Calculated properties

1. lead germanide PbGe₅ in #4: vdW-DF theoretical band-gap energy 0.00 eV
2. Ge₄Te₃Se, two-dimensional (2D) nanosheet: HSE06@PBE E_vac − E_CBM 3.23 eV
3. zirconium tungsten carbide ZrWC in #156, point defect V_W[0], 27 atoms/cell: r2SCAN meta-GGA avg. 1NN radial relaxation around the defect (+ outward, − inward) 0.064 Å, maximum host-atom displacement 0.085 Å
4. NaLiTaNbO₆ in #146: SevenNet-0 (machine-learned potential) arithmetic mean of the Voigt and Reuss shear moduli 49.59 GPa, VRH Young's modulus 126.1 GPa, C11 163.3 GPa, C12 45.91 GPa, C13 56.65 GPa, C33 186.2 GPa
5. 4H-Ag in P63/mmc, (0001) surface, 7.0 Å film: PBE+D2 (remark: doubtful) D(E) averaged from about 0.2 eV below to about 0.2 eV above EF 0.305 states/eV per atom
6. rock-salt thorium monosulfide, (110) surface plane, 10.0 Å slab: DFT (PBEsol) surface formation energy 1.45 J/m2
7. t-hafnium oxide: HSE06@PBE theoretical band-gap energy 6.46 eV; vs expt.: HfO2 (phase not stated): band gap = 5.9 eV
8. TiSn₂S₄Se₂ in #156, point defect Al_Sn (next to 3 S and 3 Se), 12.5% Al doping: r2SCAN+D3(BJ) length of lattice vector a 3.596 Å, cell length c 18.03 Å, avg. dopant–NN distance (6 neighbors) 2.507 Å, volume change per atom -1.425 %
9. Ga₂SiO₅ in #62, point defect V_O[0] (site 2 of 4), 32-atom cell, chemical potentials of the pure elements: DFT (PBE) defect formation energy 4.29 eV
10. CsAlSO in #74: MACE-MPA-0 (machine-learned potential) (remark: doubtful: the cell and its end members may not have kept one structure) excess enthalpy over a mechanical mixture of Fd-3m CsAlO₂ and Fd-3m CsAlS₂ -33.48 meV atom⁻¹
11. Hf₄Si₄P₂ICl in #107: DFT (PBEsol) average volume per atom 17.7 Å³ per atom
12. intermetallic TiNbRu₂ in #123, (110) surface plane, 6.5 Å slab: MACE-MPA-0 (machine-learned potential) surface formation energy 2.23 J/m2
13. TaS₂ (tantalum disulfide), point defect Bi_Ta in a sheet, 1 of 12 replaced: r2SCAN meta-GGA (remark: doubtful: it includes the strain energy of another functional's geometry) substitution energy 3.54 eV
14. PbGeSe₂, two-dimensional (2D) nanosheet: DFT (PBE) (remark: doubtful) E_vac − E_CBM 4.21 eV
15. RuPd2NiGe2 in P-4m2: MACE-MPA-0 (machine-learned potential) ΔHf -0.34 eV atom⁻¹
16. intermetallic NiCu₅ in #12, (100) surface plane, 4.1 Å slab: r2SCAN meta-GGA avg. NN distance rNN 2.441 Å, separation of the film's two opposite outermost atomic planes 2.124 Å, closest atom–atom distance 2.423 Å